First-principles data

Q: What does LDA give for CrTiHfN3 (I4mm) (remark: doubtful: it includes the strain energy of another functional's geometry)?
A: The formation energy is -1.89 eV per atom.

Q: What does LDA give for orthorhombic BiK2SbF12 (Cmmm)?
A: The volume is 15.6 Å³ per atom.

Q: What does PBEsol give for trigonal PtS2 (platinum disulfide) (P-3m1) (remark: doubtful: it includes the strain energy of another functional's geometry)?
A: The formation energy is -0.42 eV per atom.
In experiments on it, the formation enthalpy is -26 kcal/mol, or -0.376 eV/atom (298 K).

Q: What does BLYP give for the (101) facet of tetragonal NiCoSi4 (P4/mmm) (12.3 Å thick layer) (remark: doubtful: it includes the strain energy of another functional's geometry)?
A: The surface energy is 0.82 J/m².

Q: What does revTPSS give for orthorhombic ordered Mg0.25Cd0.25Zn0.5O (Amm2) (remark: doubtful: it includes the strain energy of another functional's geometry)?
A: The formation energy is -1.53 eV per atom.

Task: estimate the r²SCAN result for YAlO3 (R32).
Answer: formation energy -3.43 eV per atom
Experiment gives YAlO3 (perovskite, Pnma) a formation enthalpy of -1813.4 kJ/mol (298 K).

Q: What does PBE give for the (10-10) facet of trigonal NiMnTe2 (P-3m1) (10.5 Å thick layer)?
A: The work function is 4.69 eV.

Q: What does PBE give for a film, in (11-20) orientation, of AuPd (slab thickness ca. 7 Å, Miller indices {110} in the underlying cubic lattice, Ag substitution at the outermost Pd positions)?
A: The density of states within about 0.2 eV of the Fermi level is 0.387 states/eV per atom.

Task: estimate the PBE+D3(BJ) result for a 2D form of orthorhombic BiLiCl2Br2 (Cmmm) (1L nanosheet).
Answer: cleavage energy 0.24 J/m²

Q: What does r²SCAN give for a 2D form of MoW2Te2SSe3?
A: The energy of mixing from W2MoS3Se3 and W2MoTe3Se3 as such sheets is 3.514 meV/atom.

Q: What does PBEsol give for a neutral Hg-on-Cd antisite in CdHgTe2 (P3m1) (36-atom cell, from the pure elements)?
A: The formation energy is 0.48 eV.

Task: estimate the rVV10 result for hexagonal Ga5Ba (P6/mmm) (remark: doubtful: it includes the strain energy of another functional's geometry).
Answer: formation energy -0.27 eV per atom

Q: What does rVV10 give for a film, in (11-20) orientation, of Ca2N (dicalcium nitride) (about 9 Å thick, with barium in place of the outermost calcium)?
A: The work function is 2.51 eV.

Q: What does WC give for a neutral Zr interstitial in HfZr3O8 (I-42m) (24-atom cell, from the pure elements) (remark: doubtful: it includes the strain energy of another functional's geometry)?
A: The formation energy is 2.03 eV.

Q: What does PBE give for a neutral Ga vacancy (site 1 of 2) in InGa2AlO6 (Cm) (30-atom cell)?
A: The net spin moment of the cell is 3 μB and the largest spin moment on one atom is 0.350 μB.

Task: estimate the PBEsol result for the (101) facet of tetragonal Mn2LaGe2 (I4/mmm) (7.6 Å thick layer).
Answer: magnetic moment 1.06 μB per atom